First-principles data

Crystal; Symmetry; System; Method; Volume [Å³ per atom]
GeSi3; Cm; +1.5% uniaxial strain along [100]; GFN1-xTB (tight binding); 22.7